Computed values

Crystal	System	Functional	Remark	Infrared band strength per cell for out-of-plane polarisation [km/mol]
Q³ α-cristobalite SiO2(101) surface (4.9 SiOH nm⁻²)	band of the Si-O stretch of OH bonded to Si (the higher in wavenumber of 2 such; one mode per cell) at the reacting site before the step Zn-O-H* + Hf(NMe2)4 → Zn-O-Hf(NMe2)3* + HNMe2 (earlier: ZnMe2 binds at O-H and loses Me as CH4, then H2O replaces the grafted group's Me with OH, releasing CH4), 1.6 nm² cell	r²SCAN+rVV10	not checked against measurements	77